With one-shot HSE06 on r2SCAN+rVV10 orbitals and geometries, we obtain for an unsupported 7-cation-layer ZrO2 (100) slab cleaved from the antipolar Pbca phase (indexed on a 10.1 × 5.3 × 5.1 Å cell, bare) (remark: not checked against measurements; the k-mesh can miss a band edge) an ionisation energy (face with the higher vacuum level) of 8.15 eV, an ionisation energy (face with the lower vacuum level) of 8.04 eV, an electron affinity (face with the higher vacuum level) of 3.12 eV, an electron affinity (face with the lower vacuum level) of 3.01 eV and a calculated band gap (counting any surface states) of 5.02 eV.
With HSE06 on r2SCAN+rVV10 geometries, we obtain for a free-standing (001) film of 4 cation layers cut from tetragonal (P42/nmc) HfO2 (indexed on a 3.6 × 3.6 × 5.2 Å cell, in-plane lattice relaxed, with areas as cut, bare) (remark: not checked against measurements; the film left that phase as it relaxed, and what it became depends on the search; the k-mesh can miss a band edge) an ionisation energy (mean of both faces) of 9.34 eV, an electron affinity (mean of both faces) of 3.38 eV and a calculated band gap (counting any surface states) of 5.96 eV.
With r2SCAN+rVV10, we obtain for a free-standing (001) film of 6 cation layers cut from non-polar orthorhombic (Pbcn) Hf0.5Zr0.5O2 (indexed on a 5.0 × 5.7 × 5.2 Å cell, Hf and Zr in alternate planes, bare) (remark: the same calculation in HSE06 missed its lab check; the k-mesh can miss a band edge) an ionisation energy (from the bulk band edge, mean of both faces) of 7.50 eV.